According to r2SCAN, Cu₃NbTeSe₃ (R3m, rhombohedral) has a static dielectric constant of 7.7.
At the r²SCAN+rVV10 level, CaBe₂Cl₆ (C2/c, monoclinic) shows a static dielectric constant of 5.4.
At the HSE06 level, Ba₂Si (Fm3̄m, cubic) shows a static dielectric constant of 17.2.
At the r2SCAN level, ThGeSiN₄ (I4̄, tetragonal) shows a static dielectric constant of 19.1.